First-principles data

Q: What does r2SCAN+U give for Cu₁₁Mn₁₃O₃₂ in C2/m, No. 12?
A: The mean atomic volume is 10.3 Å³/atom.

Q: What does r2SCAN meta-GGA give for Sc₈AuGa₂ in C2/m, No. 12?
A: The electronic density of states N(EF) with SO coupling is 0.73 per eV per atom.